amorphous ternary oxide containing indium and zinc in a mole ratio of 1 to 2, Zn atom (with a share of the trapped electrons; neighbours O at 1.94, 1.98 and 2.02 Å; nearest metal Zn at 2.42 Å; 2.9 Å from the defect) at an O vacancy holding one H (charge -1; as H on metal; the missing O was bonded to 3 In and 2 Zn; nearest metals In at 1.8 Å, Zn at 2.1 Å, In at 2.3 Å, In at 2.8 Å and Zn at 2.9 Å); r²SCAN (remark: such values missed their lab check; a learned potential made the glass; it may ionize in a larger cell; metals trap two of the electrons, and in HSE06 such forms are almost never as stable as charge +1); quadrupole coupling C_Q of ⁶⁷Zn 10.8 MHz; field-gradient asymmetry η 0.50
TiB2 in P6/mmm, #191, lithium diffusion by exchange with a vacancy, on Ti's site, paired with a vacancy of Ti, rich limits set by the pure elements or spontaneous vacancies, ignoring other compounds; r²SCAN (remark: this method missed its lab check; may not be converged with the cell's size; diffusion in real samples may be far faster); activation energy of diffusion with equilibrium vacancies (Ti-rich) 10.62 eV; activation energy of diffusion with equilibrium vacancies (B-rich) 7.26 eV
Si(001)-2x1 with a chemisorbed H layer, band of the Si-H stretch of SiH bonded to two Si and Sn (one mode per cell) at the reacting site before the step H* + H* → H2(g) (at neighbouring atoms of two dimers in one row (Si-H and Sn-H)), 2.4 nm² cell; rev-vdW-DF2; mean length of the stretching bonds 1.505 Å
gaseous MnCp2, name: bis(cyclopentadienyl)manganese; G0W0@ωB97X-D3(BJ)//ωB97X-D3(BJ) (remark: not checked against measurements; a ground state's spin is unsure); binding energy of occupied level 1 (counted from the highest, with levels of like energy grouped) 6.5 eV; binding energy of occupied level 2 (counted from the highest, with levels of like energy grouped) 6.9 eV; binding energy of occupied level 3 (counted from the highest, with levels of like energy grouped) 7.2 eV; binding energy of occupied level 4 (counted from the highest, with levels of like energy grouped) 7.5 eV; binding energy of occupied level 5 (counted from the highest, with levels of like energy grouped) 8.9 eV; binding energy of occupied level 6 (counted from the highest, with levels of like energy grouped) 9.2 eV
Br-covered buckled-dimer Si0.5Ge0.5(100)-p(2×2) (9.8 Br per nm², starting from the bare surface), removal of one surface atom as GeBr4(g), 1.23 nm² cell; HSE06//r²SCAN+rVV10 (remark: not checked against measurements; a rebuilt layer, which a real surface needn't reach; an upper bound; one random arrangement of the alloy); removal energy (at the easiest site found, with any ligands taken from the surface) 2.49 eV
zinc-blende GaAs in F-43m, interstitial Mo, in its lowest form at each charge; HSE; change in formation energy at a hydrostatic volume change of -1.5% (charge 0) 44 meV; change in formation energy at a hydrostatic volume change of +1.5% (charge 0) -40 meV; change in formation energy at -2% biaxial strain in the (001) plane in the most favourable orientation (charge 0) 74 meV; change in formation energy at +2% biaxial strain in the (001) plane in the most favourable orientation (charge 0) -54 meV; change in formation energy at -1% strain under uniaxial stress along [110] in the most favourable orientation (charge 0) 14 meV; change in formation energy at +1% strain under uniaxial stress along [110] in the most favourable orientation (charge 0) -17 meV
gas-phase formation of WH2F4 and BH2F from WHF5 and BH3 via ligand exchange; transition-state theory with Eckart tunneling on CCSD(T)//ωB97X-D3(BJ) (ωB97X-V for some structures) (remark: not checked against measurements; overstated, as the saddle lies below the reactants; its basis overbinds saddles with such heavy atoms, so the barrier is probably too low); log10 of the rate constant in cm³ molecule⁻¹ s⁻¹ (100 °C, high-pressure limit) -9.2; log10 of the rate constant in cm³ molecule⁻¹ s⁻¹ (200 °C, high-pressure limit) -9.2; log10 of the rate constant in cm³ molecule⁻¹ s⁻¹ (300 °C, high-pressure limit) -9.5; log10 of the rate constant in cm³ molecule⁻¹ s⁻¹ (400 °C, high-pressure limit) -9.9
am-Ga2O3, Ga atom (bonded to 4 O; 3.41 Å from the defect) at an O vacancy holding one H (charge +1; as H on metal; the missing O was bonded to 3 Ga; nearest metals Ga at 2.0 Å, Ga at 2.0 Å, Ga at 2.2 Å, Ga at 3.1 Å and Ga at 3.3 Å); HSE06 on r²SCAN geometries (remark: such values missed their lab check; a learned potential made the glass); quadrupole coupling C_Q of ⁷¹Ga 20.1 MHz
Zr_Si near the o-Hf0.5Zr0.5O2(100)/a-SiO2 interface, 1.5 Å into the amorphous SiO2 from interface 1, at a site bonded to 4 O; HSE (remark: one site in one model; this method missed its lab check); transition level above valence band of orthorhombic Hf0.5Zr0.5O2 (0/-1) 5.36 eV; transition level below conduction band of orthorhombic Hf0.5Zr0.5O2 (0/-1) 0.20 eV; transition level above valence band of amorphous SiO2 (0/-1) 5.89 eV; transition level below conduction band of amorphous SiO2 (0/-1) 1.58 eV
NbC in Fm-3m, #225, nickel diffusion by exchange with a vacancy, on C's site, paired with a vacancy of C; r²SCAN (remark: this method missed its lab check); activation energy of diffusion at a fixed vacancy concentration 2.58 eV
HMe-amd adsorbed on Ni/Si-terminated NiSi(010) (axes b < a < c), HMe-amd: N,N'-dimethylacetamidine; detailed balance with unit sticking on rev-vdW-DF2 (remark: this method missed its lab check on binding energies); log10 of the desorption rate constant in s⁻¹ (200 °C) -4.1; log10 of the desorption rate constant in s⁻¹ (300 °C) 0.1; log10 of the desorption rate constant in s⁻¹ (400 °C) 3.0
hexagonal La2O3 in P-3m1, #164, hafnium–vacancy complex (HfLa–VO), charge -3, spin 1, on the O site with 4 La at a mean 2.39 Å, about Cs symmetry, nucleus: O with 1 Hf at 2.04 Å and 3 La at 2.43 to 2.61 Å, 2.61 Å from the atom with the most spin; r²SCAN on HSE06 geometries (remark: the ground state is unsure; the sign means little, as η is near 1); quadrupole coupling eQVzz/h of ¹⁷O -0.95 MHz
HCO adsorbed on Ru(0001) precovered with 11.8 F per nm², 1.02 nm² cell; rev-vdW-DF2; shortest bond from adsorbate C to surface Ru 2.06 Å; shortest bond from adsorbate O to surface Ru 2.09 Å; C-H bond length within the adsorbate 1.11 Å; C-O bond length within the adsorbate 1.23 Å
substitutional antimony on an tantalum site in a-Ta4N5, mean over sites; r²SCAN (remark: not checked against measurements; a learned potential made the glass; some hops differ from the host atom's; other atoms move most in some hops; some hops don't start from their lowest state; sites were chosen for an easy hop of the host's atom); activation energy of the vacancy hop relative to Ta's own (barrier difference less binding) -0.24 eV
gas-phase protolysis Al(CH3CH(CH3)O)(CH3)2 + CH3C(O)OH → Al(CH3CH(CH3)O)(CH3C(O)O)(CH3) + CH4; PW6B95-D3(BJ)//ωB97X-D3(BJ) (remark: the same calculation in ωB97M-V missed its lab check on activation energies); activation enthalpy at 298 K (from separated reactants, singlet path) -73.1 kJ/mol
CaMgSi2O6 in non-crystalline form, one Ar atom, at one cell's bottleneck, in a ring of 2 Mg, 4 Si and 6 O atoms, centred 1.27 Å from the nearest atom of the undisturbed glass, closest contact Ar to O 2.69 Å; rev-vdW-DF2 on r²SCAN+rVV10 geometries (remark: not checked against measurements; a learned potential made the glass; bonds of the glass change; the top is approximate, as no saddle converged); barrier to permeation (highest point of the easiest path through the glass, relative to the free gas) 2.23 eV; barrier to diffusion (highest point of the easiest path through the glass, relative to the lowest site) 1.79 eV
clean InP(110) surface, O atom (bonded to 2 H, and to In of the surface) of intact adsorbed H2O, coverage 0.68 per nm²; r²SCAN on r²SCAN+rVV10 geometries; Bader charge of O (ground state) -1.31 e; Bader charge of O (with the core hole, counting its charge) -0.87 e; adsorbate's gain of Bader electrons with the core hole (which overstates the charge transfer) 0.34
rocksalt MgO, boron-for-magnesium substitution (BMg), charge -1, C4v symmetry; RPBE at r²SCAN's lattice; bond length B-O (at the defect) 1.387 Å
In-Ga-Zn oxide (amorphous, 3:1:1 metal atomic ratio), nearest metal to an H on metal at an O vacancy holding one H (charge +1); LAK ΔSCF on r²SCAN geometries (remark: not checked against measurements; a learned potential made the glass; without the cell's charged background, about 0.2 eV higher per unit of positive charge; some sites include a lasting rearrangement of the glass); core-level In 3d binding-energy shift (relative to its element's mean in the defect-free film, lowest of 10 sites where that is In) -0.21 eV; core-level In 3d binding-energy shift (relative to its element's mean in the defect-free film, highest of 10 sites where that is In) 0.54 eV; core-level In 3d binding-energy shift (relative to its element's mean in the defect-free film, mean over the 6 sites where it's bonded to 4 O and 1 H) 0.18 eV; core-level In 3d binding-energy shift (relative to its element's mean in the defect-free film, mean over the 4 sites where it's bonded to 5 O and 1 H) 0.07 eV
In-Ga-Zn oxide (amorphous, 2:1:1 metal atomic ratio), Ga atom (bonded to 5 O; 2.70 Å from the defect) at interstitial H (charge -1; as H on metal; nearest metals In at 1.8 Å, Ga at 1.9 Å, Ga at 2.7 Å, Ga at 3.2 Å and In at 3.2 Å); r²SCAN (remark: not checked against measurements; a learned potential made the glass; the structure isn't a minimum in HSE06; usually not the lowest form at this charge; includes a lasting rearrangement of the glass; without the cell's charged background, about 0.2 eV higher per unit of positive charge; with the core hole its sign may differ); initial-state Ga 1s binding-energy shift (relative to its element's mean in the defect-free film) 0.10 eV; initial-state Ga 1s binding-energy shift (relative to the same atom without the defect) -0.33 eV
gas-phase formation of RuH2F3 and BH2F from RuHF4 and BH3 via ligand exchange; ωB97X-D3(BJ); B-F distance (new bond in the second product) 1.32 Å; B-F Mayer bond order (new bond in the second product) 1.21; Hirshfeld charge on the B in the second product 0.26 e
Pd(111) surface carrying 3.8 adsorbed fluorine atoms per nm², with no termination before adsorption, reaction F(g) → F(surface), 0.79 nm² cell; RPBE//r²SCAN+rVV10 (remark: r2SCAN+rVV10 missed its lab check; its electronic state is in doubt; r2SCAN+rVV10's magnetism here may be an artefact); mean reaction energy (from zero up to this coverage) -2.76 eV
bare β-Si3N4 (10-10) surface, B atom (bonded to 3 Cl, and to N of the surface) of intact adsorbed BCl3, coverage 0.76 per nm²; r²SCAN on r²SCAN+rVV10 geometries (remark: at best metastable, as a reacted form is lower; a bond of the surface opens; less sure, as electrons probably drifted into a level that the hole pulls down); Bader charge of B (with the core hole, counting its charge) 0.70 e; adsorbate's gain of Bader electrons with the core hole (which overstates the charge transfer) 0.77
gaseous CN, name: cyano radical; binary-encounter-Bethe (BEB) theory on G0W0 levels//ωB97X-D3(BJ) (remark: not checked against measurements); total electron-impact ionization cross section at 15 eV 0.0633 Å²; total electron-impact ionization cross section at 20 eV 0.763 Å²; total electron-impact ionization cross section at 30 eV 1.84 Å²; total electron-impact ionization cross section at 50 eV 2.84 Å²; total electron-impact ionization cross section at 70 eV 3.14 Å²; total electron-impact ionization cross section at 100 eV 3.16 Å²
the reaction CH3CH(CH2)NCHCHNCH(CH3)CH3* → CH3CH(CH3)NCHCHNC(CH2)CH3* + H* on Al-terminated NiAl(100); rev-vdW-DF2; C-H distance in the transition state (breaking bond) 1.44 Å; magnitude of the transition state's imaginary frequency (rigid slab) 612 cm-1; net Bader charge on the adsorbate in the transition state -3.47 e; zero-point correction to the forward barrier -0.20 eV
rhombohedral perovskite AlLaO3, interstitial tungsten (W_i); r²SCAN with HSE06 band edges (remark: a lower state may be missing; a further charge may be stable); lowest stable charge -1 e
amorphous ternary oxide containing indium and zinc in a mole ratio of 1 to 3, hydroxyl's H at an O vacancy holding two H (charge +2); r²SCAN (remark: such values missed their lab check, which had only other elements; a learned potential made the glass); size of the quadrupole coupling C_Q of ²H (mean over 7 sites) 0.248 MHz; size of the quadrupole coupling C_Q of ²H (lowest of 7 sites) 0.171 MHz; size of the quadrupole coupling C_Q of ²H (highest of 7 sites) 0.295 MHz; scatter (1σ) of the size of the quadrupole coupling C_Q of ²H (over 7 sites) 0.046 MHz
elementary step CH3CH(CH3)OH(ads) → CH3CH(CH3)O(ads) + H(ads) on Mo(110) at a toluene precoverage of 1.1 nm⁻², 1.75 nm² cell; harmonic transition-state theory on RPBE//rev-vdW-DF2 (remark: any barrier to entering the layer is left out; may be too fast, as any rise to the separated fragments isn't counted); log10 of the reaction probability per collision from the gas (300 °C, if the layer doesn't block it) -6.0
CoYSi2 in Cmcm, #63; RPBE (remark: not checked against measurements); ballistic conductance per area (across the (001) plane) 0.750 ×10¹⁵ S/m²; ballistic conductance per area (across the (100) plane) 0.615 ×10¹⁵ S/m²; ballistic conductance per area (across the (010) plane) 0.323 ×10¹⁵ S/m²; ballistic conductance per area (across the (110) plane) 0.605 ×10¹⁵ S/m²; ballistic conductance per area (across the (101) plane) 0.695 ×10¹⁵ S/m²; ballistic conductance per area (across the (011) plane) 0.735 ×10¹⁵ S/m²
B4 ZnO, lithium–lithium complex (Li_Zn–Li_i), charge 0, Cs symmetry, local vibrational mode: the 2nd highest of 8, shared by the defect's Li and Li; r²SCAN (remark: the structure may be metastable in r2SCAN); share of the mode's kinetic energy (on the defect's Li with the longer distance to its nearest O) 0.30; share of the mode's kinetic energy (on the defect's Li with the shorter distance to its nearest O) 0.26; share of the mode's kinetic energy (on an O 1.81 Å from the defect's Li) 0.24; share of the mode's kinetic energy (on an O 1.82 Å from the defect's Li) 0.14; angle of the motion from the c axis (for the defect's Li with the longer distance to its nearest O) 86 degrees
α-Al2O3 in R-3c, Hf on Al's site next to N on O's site, charge -1, spin 1/2, about C1 symmetry, nucleus: Al with 6 O at 1.85 to 2.00 Å, 3.46 Å from the atom with the most spin; DD-PBE0 on HSE06 geometries (remark: the isotropic part lacks core polarization); isotropic ²⁷Al hyperfine coupling a 22.8 MHz; axial ²⁷Al hyperfine coupling b (A∥ = a + 2b) 1.31 MHz
Cl substituting for Si at the coincidence interface of B20 CoSi(001) with two sheets of graphene, most stable site, one solute atom per 0.77 nm², matched at 4:15 surface cells, rotated by 15°, graphene strained by 0.8% and -3%; r²SCAN+rVV10 (remark: an idealized interface, with no sites tried inside the graphene; r2SCAN probably overstates its magnetism; may not be fully relaxed; the host has moments that may be an artifact; the interface was relaxed in a higher electronic state); shortest Cl-Co distance from the solute 2.15 Å; shortest Cl-C distance from the solute 2.74 Å; Bader charge of the Cl solute -0.56 e; Hirshfeld magnetic moment of the Cl solute 0.02 μB; Voronoi volume of the Cl solute 18.2 Å³